Computed values

HSE06 run on AlZnV4C2 (P-6m2, no. 187) finished: D(E) averaged from about 0.2 eV below to about 0.2 eV above E_F = 0.452 states/eV per atom